Computed values

crystal; space group; case; theory; result
ZnInAlSe4; I-4; (100) surface; band alignment in G0W0 (on r²SCAN's bands); "E_vac − E_VBM (G0W0, lowest-energy surface) 7.90 eV; depth of the G0W0 quasiparticle conduction band edge below the vacuum level 4.98 eV"
AcBeSi; No. 109; -; PBEsol; ΔH_f -0.40 eV/atom